Crystal	Symmetry	Case	Theory	Remark	Result
ordered Ga₀.₇₅Al₀.₂₅P₀.₅Sb₀.₅	P3m1	(112̄0) facet, 8.2 Å thin film	DFT-HSE06	-	calculated smallest direct gap 1.901 eV
copper mercury gallium selenide (CuHg₂GaSe₄)	I4̄2m	neutral Cu-on-Ga antisite defect (Cu_Ga), 32-atom supercell	DFT-r2SCAN	doubtful: the moment doesn't fit the electron count, so bands are partly filled on this k-mesh	calculated gap between filled and empty levels 0.000 eV